{"compound": "lead zinc tungstate", "space_group": "I4/m", "system": "at 3 GPa", "method": "HSE06", "a [Å]": 5.580, "unit cell dimension c [Å]": 8.077, "D_calc [g/cc]": 10.03, "nearest-neighbor distance averaged over all atoms [Å]": 2.069, "shortest W–neighbor distance in the first coordination shell [Å]": 1.913, "longest center-to-vertex distance in the W coordination polyhedron [Å]": 1.919}
{"compound": "MgAg2SnS4", "space_group": "P-42m", "method": "r2SCAN0", "calculated bandgap [eV]": 2.5}